With LDA, we obtain for SnSSe (space group P2/m, No. 10) a volume of 23.2 Å3/atom.

Calculations on PbSi4CGe4 (space group Imm2) with r2SCAN yield a volume of 20.6 Å3/atom.

With PBEsol, we obtain for PdAuSn8 intermetallic (space group C222, No. 21) ((001) biaxial strain, ε = +1.5%) a volume of 24.6 Å3/atom.

With PBE, we obtain for Ru4Pt intermetallic (space group P-3m1, No. 164) ((0001) biaxial strain, ε = -2%) a volume of 13.8 Å3/atom.

Calculations on Sn2Pb3SSe4 (space group Cm, No. 8) with MACE-MPA-0 (machine-learned potential) yield a volume of 28.8 Å3/atom.

With PET-OMat-S (machine-learned potential), we obtain for WGe2SiO8 (space group Cmm2, No. 35) a volume of 10.0 Å3/atom.

With PET-MAD-S 1.6 (machine-learned potential), we obtain for TiSnO4 (space group Pnc2) (-1.6% uniaxial strain along [010]) a volume of 11.1 Å3/atom.

Calculations on CdZn3O4 (space group Cm) (+2% biaxial strain in the (100) plane) with PBEsol yield a volume of 13.1 Å3/atom.